First-principles data

When InBiSe₂Te (R3̄m) is calculated with PET-OMat-S+D3(BJ) (machine-learned potential) (remark: without LO-TO splitting), the highest optical phonon frequency at Γ is 181 cm-1. We ran MACE-MPA-0 (machine-learned potential) on Al₃Cr₄Hf (P4/mmm) (remark: without LO-TO splitting) and found that its highest optical phonon frequency at Γ is 271 cm-1. We ran r2SCAN+D3(BJ) on C₅H₅Br₂N (Pca2₁) (under 3 GPa) (remark: without LO-TO splitting) and found that its highest optical phonon frequency at Γ is 3243 cm-1. When CoFe₁₄Mn (Cmmm) is calculated with PET-OMat-S (machine-learned potential) (remark: without LO-TO splitting), the highest optical phonon frequency at Γ is 312 cm-1. When Ni₄Nb (I4/m) is calculated with PBEsol (remark: without LO-TO splitting), the highest optical phonon frequency at Γ is 248 cm-1. We ran SevenNet-0 (machine-learned potential) on Ba₂AlTaO₆ (barium aluminum tantalate) (Fm3̄m) (remark: without LO-TO splitting) and found that its highest optical phonon frequency at Γ is 739 cm-1. When CoMnSe₂ (P4̄m2) is calculated with rVV10 (remark: doubtful; without LO-TO splitting), the highest optical phonon frequency at Γ is 291 cm-1. We ran PET-OMat-S (machine-learned potential) on Al₃W (I4/mmm) (remark: without LO-TO splitting) and found that its highest optical phonon frequency at Γ is 371 cm-1. We ran PET-OMAD-S (machine-learned potential) on AlBi₂S₄Cl (C2/m) (remark: without LO-TO splitting) and found that its highest optical phonon frequency at Γ is 365 cm-1. We ran PET-MAD-S 1.6 (machine-learned potential) on Au₂PbSiS₄ (I222) (remark: without LO-TO splitting) and found that its highest optical phonon frequency at Γ is 482 cm-1. When Al₂Co₄NbTa (P4/mmm) is calculated with SevenNet-l3i5 (machine-learned potential) (remark: without LO-TO splitting), the highest optical phonon frequency at Γ is 298 cm-1. When Li₂BrI (P4/mmm) is calculated with PET-OMat-S (machine-learned potential) (remark: without LO-TO splitting), the highest optical phonon frequency at Γ is 242 cm-1. We ran PBEsol on ZrHf (P6̄m2) (biaxial ε∥ = +2%, (0001) plane) (remark: without LO-TO splitting) and found that its highest optical phonon frequency at Γ is 140 cm-1. We ran PET-OMat-S (machine-learned potential) on PtCoMnNb (Pmmm) (remark: without LO-TO splitting) and found that its highest optical phonon frequency at Γ is 247 cm-1. We ran SevenNet-0 (machine-learned potential) on CrTe5 (Cmmm) (remark: without LO-TO splitting) and found that its highest optical phonon frequency at Γ is 194 cm-1. When HfBi₂PbO₆ (R3) is calculated with PBEsol (remark: without LO-TO splitting), the highest optical phonon frequency at Γ is 607 cm-1. We ran SevenNet-0 (machine-learned potential) on PtNiCo₂W₂Ti₂ (Cmmm) (remark: without LO-TO splitting) and found that its highest optical phonon frequency at Γ is 268 cm-1. We ran HSE06 on VTiSi (P4/nmm) (remark: without LO-TO splitting) and found that its highest optical phonon frequency at Γ is 418 cm-1. We ran PBEsol on Cu₃LiNaKP₂ (R3m) (remark: without LO-TO splitting) and found that its highest optical phonon frequency at Γ is 397 cm-1. We ran SevenNet-0 (machine-learned potential) on Cu₃RuMg₄ (P4/mmm) (remark: without LO-TO splitting) and found that its highest optical phonon frequency at Γ is 296 cm-1. When Sn₂Co₄Fe₃ (P3̄m1) is calculated with SevenNet-l3i5 (machine-learned potential) (remark: without LO-TO splitting), the highest optical phonon frequency at Γ is 212 cm-1. We ran PET-OMAD-S (machine-learned potential) on Al7P3As3Sb (Imm2) (remark: without LO-TO splitting) and found that its highest optical phonon frequency at Γ is 438 cm-1. When AlCuZr₂ (P4/mmm) is calculated with PBEsol (remark: without LO-TO splitting), the highest optical phonon frequency at Γ is 297 cm-1. We ran PBEsol on Na3Ag3As2 (R-3m) (remark: without LO-TO splitting) and found that its highest optical phonon frequency at Γ is 261 cm-1.